DFT results

Within PBEsol against the same mixture, delafossite-type NdCuO2 (compare: mixture) is found to have a PBEsol energy relative to the mixture of competing phases of 51 meV atom⁻¹.
LuTaIr2 (space group #139) (spin polarization neglected) was studied in r2SCAN meta-GGA, where its ΔHf equals -0.62 eV atom⁻¹.